DFT results

r2SCAN run on monoclinic hafnium oxide, calcium on the hafnium site paired with zirconium on the hafnium site finished: metastable transition level above valence band (-1/-2) = 0.24 eV